bare TiO2 anatase (101) surface, Cl atom (in Cl3MoO; bonded to Mo; Cl-Mo 2.29 Å) of reacted MoOCl4 (split into Cl3MoO (on O and Ti) and Cl (on Ti)), coverage 0.86 × 10¹⁴ cm⁻²
functional: HSE06 ΔSCF on r²SCAN+rVV10 geometries
remark: not checked against measurements; other products may be lower
Cl 2p3/2 core-level shift with respect to Mo-bound Cl in gaseous MoOCl4: -1.52 eV

amorphous Al2O3 bearing 7.2 OH groups per square nanometer, Cl atom (bonded to Al; accepting an H bond from O; one of 2 alike) of intact adsorbed AlMeCl2, coverage 0.90 × 10¹⁴ cm⁻²
functional: HSE06 ΔSCF on r²SCAN+rVV10 geometries
remark: not checked against measurements; one small patch, and a learned potential made the glass; the surface is metastable, as it has a lower form
core-level Cl 2p3/2 binding-energy shift (relative to Cl bonded to Al in gaseous AlMeCl2): -1.54 eV